Simulation summary

Q: What does r2SCAN give for a Ga atom (bonded to 5 O; to 4 O without the defect; 3.24 Å from the defect) at an O vacancy holding one H (charge +1; as H on metal; the missing O was bonded to 1 In and 2 Ga; nearest metals Ga at 1.8 Å, In at 2.1 Å, Ga at 2.8 Å, Ga at 3.2 Å and Ga at 3.2 Å) in In-Ga-Zn oxide (amorphous, 1:3:2 metal atomic ratio) (remark: such values missed their lab check; a learned potential made the glass)?
A: The NQCC C_Q for Ga-71 is -11.1 MHz and the ηQ is 0.51.

Task: estimate the r2SCAN with semicore states result for a Ga atom (bonded to 4 O at 1.77 to 1.89 Å) in non-crystalline InGaZnO4 formed by cooling at 270 kelvin per picosecond (defect-free, quenched sample 3) (remark: such values missed their lab check; a learned potential made the glass).
Answer: NQCC C_Q for Ga-71 -26.1 MHz

Task: estimate the HSE06 on r2SCAN geometries result for a Ga atom (bonded to 5 O at 1.90 to 1.97 Å) in amorphous Ga2O3 (defect-free, quenched sample 1) (remark: such values missed their lab check; a learned potential made the glass).
Answer: NQCC C_Q for Ga-71 -12.2 MHz

Q: What does LAK on r2SCAN geometries give for a Ga atom (bonded to 5 O; 2.68 Å from the defect) at an O vacancy (charge 0; the missing O was bonded to 1 In and 2 Ga; nearest metals Ga at 2.0 Å, In at 2.0 Å, Ga at 2.7 Å, Ga at 3.2 Å and In at 3.5 Å) in amorphous In-Ga oxide (In:Ga = 3:1) (remark: such values missed their lab check; a learned potential made the glass)?
A: The NQCC C_Q for Ga-71 is 34.4 MHz.

Q: What does r2SCAN give for a Ga atom (bonded to 4 O; 3.73 Å from the defect) at an O vacancy holding one H (charge -1; as H on metal; the missing O was bonded to 2 Ga and 2 Zn; nearest metals Ga at 1.5 Å, Ga at 1.6 Å, Zn at 1.9 Å, Zn at 2.4 Å and Zn at 2.9 Å) in Ga-Zn-O in the amorphous phase (Ga:Zn at. ratio 1:1) (remark: such values missed their lab check; a learned potential made the glass; metals trap two of the electrons, and in HSE06 such forms are almost never as stable as charge +1)?
A: The NQCC C_Q for Ga-71 is 22.3 MHz and the ηQ is 0.19.

Q: What does LAK on r2SCAN geometries give for a Ga atom (bonded to 4 O; 3.07 Å from the defect) at interstitial H (charge -1; as a hydroxyl; nearest metals Ga at 2.6 Å, Ga at 2.6 Å, In at 2.8 Å, Ga at 3.1 Å and Ga at 3.1 Å) in amorphous In-Ga oxide (In:Ga = 1:5) (remark: such values missed their lab check; a learned potential made the glass; metals trap two of the electrons, and in HSE06 such forms are almost never as stable as charge +1)?
A: The NQCC C_Q for Ga-71 is -5.8 MHz.

Q: What does LAK on r2SCAN geometries give for a Ga atom (with a share of the trapped electrons; neighbours O at 1.86, 1.89 and 1.90 Å; nearest metal In at 2.69 Å; 1.5 Å from the defect) at an O vacancy (charge 0; the missing O was bonded to 1 In, 1 Ga and 1 Zn; nearest metals Ga at 1.5 Å, In at 1.7 Å, Zn at 2.3 Å, In at 3.2 Å and Zn at 3.4 Å) in amorphous In-Ga-Zn oxide (In:Ga:Zn = 4:2:3) (remark: such values missed their lab check; a learned potential made the glass; the sign means little, as η is near 1)?
A: The NQCC C_Q for Ga-71 is -13.7 MHz and the ηQ is 0.91.

Task: estimate the LAK on r2SCAN geometries result for a Ga atom (bonded to 4 O; 3.09 Å from the defect) at interstitial H (charge -1; as H on metal; nearest metals Ga at 1.6 Å, Zn at 1.9 Å, Zn at 2.6 Å, Ga at 2.7 Å and Ga at 3.1 Å) in In-Ga-Zn oxide (amorphous, 1:3:6 metal atomic ratio) (remark: such values missed their lab check; a learned potential made the glass; usually not the lowest form at this charge; the sign means little, as η is near 1).
Answer: NQCC C_Q for Ga-71 -9.7 MHz

Q: What does LAK on r2SCAN geometries give for a Ga atom (bonded to 4 O; 3.10 Å from the defect) at interstitial H (charge -1; as a hydroxyl; nearest metals Zn at 2.4 Å, Zn at 2.4 Å, Ga at 3.1 Å, In at 3.4 Å and Ga at 3.4 Å) in In-Ga-Zn oxide (amorphous, 1:1:4 metal atomic ratio) (remark: such values missed their lab check; a learned potential made the glass; metals trap two of the electrons, and in HSE06 such forms are almost never as stable as charge +1)?
A: The NQCC C_Q for Ga-71 is 11.7 MHz.

Q: What does r2SCAN give for a Ga atom (bonded to 4 O; 3.70 Å from the defect) at an O vacancy holding one H (charge -1; as H on metal; the missing O was bonded to 2 Ga and 1 Zn; nearest metals Ga at 1.3 Å, Ga at 2.0 Å, Zn at 2.1 Å, Ga at 3.1 Å and Ga at 3.3 Å) in Ga-Zn-O in the amorphous phase (Ga:Zn at. ratio 2:1) (remark: such values missed their lab check; a learned potential made the glass; metals trap two of the electrons, and in HSE06 such forms are almost never as stable as charge +1; the sign means little, as η is near 1)?
A: The NQCC C_Q for Ga-71 is 21.6 MHz and the ηQ is 0.93.

Q: What does LAK on r2SCAN geometries give for a Ga atom (bonded to 4 O at 1.80 to 1.90 Å) in In-Ga-Zn oxide (amorphous, 2:2:1 metal atomic ratio) (defect-free, quenched sample 8) (remark: such values missed their lab check; a learned potential made the glass)?
A: The NQCC C_Q for Ga-71 is 21.7 MHz.

Q: What does r2SCAN give for a Ga atom (neighbours O at 1.85, 1.86 and 1.86 Å; H at 1.53 Å; nearest metal Ga at 2.94 Å; 1.53 Å from the defect) at interstitial H (charge -1; as H on metal; nearest metals Ga at 1.5 Å, Ga at 2.1 Å, In at 2.8 Å, Ga at 2.8 Å and In at 2.9 Å) in amorphous In-Ga oxide (In:Ga = 1:2) (remark: such values missed their lab check; a learned potential made the glass; usually not the lowest form at this charge)?
A: The NQCC C_Q for Ga-71 is -16.6 MHz and the ηQ is 0.52.

Task: estimate the r2SCAN result for a Ga atom (bonded to 4 O at 1.81 to 1.89 Å) in In-Ga-Zn oxide (amorphous, 1:4:1 metal atomic ratio) (defect-free, quenched sample 1) (remark: such values missed their lab check; a learned potential made the glass; the sign means little, as η is near 1).
Answer: NQCC C_Q for Ga-71 -15.3 MHz and ηQ 0.91

Task: estimate the r2SCAN result for a Ga atom (bonded to 4 O; 2.91 Å from the defect) at an O vacancy holding two H (charge 0; as two H on metals; the missing O was bonded to 2 In and 2 Zn; nearest metals Zn at 1.9 Å, In at 2.2 Å, Zn at 2.5 Å, In at 2.5 Å and Zn at 3.0 Å) in In-Ga-Zn oxide (amorphous, 3:1:1 metal atomic ratio) (remark: such values missed their lab check; a learned potential made the glass).
Answer: NQCC C_Q for Ga-71 -20.6 MHz and ηQ 0.44

Q: What does r2SCAN give for a Ga atom (bonded to 4 O; to 5 O without the defect; 2.53 Å from the defect) at interstitial H (charge +1; as a hydroxyl; nearest metals Zn at 2.4 Å, Ga at 2.5 Å, In at 2.6 Å, In at 2.9 Å and Ga at 3.0 Å) in In-Ga-Zn oxide (amorphous, 3:2:1 metal atomic ratio) (remark: such values missed their lab check; a learned potential made the glass)?
A: The NQCC C_Q for Ga-71 is -14.2 MHz and the ηQ is 0.69.